First-principles data

[DFT (r2SCAN)] ordered Cd₀.₂₅Zn₀.₇₅S₀.₂₅Te₀.₇₅ (R3m, rhombohedral): cell volume per atom = 28 A^3/atom
[hybrid DFT (HSE06)] Rb3Cr3Se5S (Cm): formation energy = -1.1 eV per atom
[PBE0] ordered Cd₀.₂₅Hg₀.₂₅Zn₀.₅Se₀.₇₅Te₀.₂₅ (P1, triclinic): aggregate shear-wave velocity VS = 1.863 km/s, θD^el = 206.3 K
[HSE06+D3(BJ)] Re1 S3 Te1 W1 (P3m1, trigonal), +2.25% shear, axes [0001] and [11̄00]: density of states within about 0.2 eV of the Fermi energy = 0.281 states/eV per atom, elastic strain energy = 0.704 meV/atom, shear stress = 0.547 GPa